compound  symmetry  case  theory  remark  result
cubic HfO8W2  -  vanadium replacing Hf  r²SCAN with HSE06 band edges  -  N_unpaired (q = +1) 0.00; N_unpaired (q = 0) 1; N_unpaired (q = -1) 2; N_unpaired (q = -2) 3
ZnAs2O4  P21/c  Zn vacancy  r²SCAN+rVV10 with HSE06 band edges  -  N_unpaired (q = -1) 1; N_unpaired (q = -2) 0.00
BaSr2As2  P-3m1  As vacancy  r²SCAN+rVV10 with HSE06 band edges  further charges may be stable  N_unpaired (q = +2) 1; N_unpaired (q = +1) 0.00
As4Ga2SiZn  I-42m, #121  Cr replacing Zn (CrZn)  r²SCAN with HSE06 band edges  -  N_unpaired (q = +1) 3; N_unpaired (q = 0) 4; N_unpaired (q = -1) 5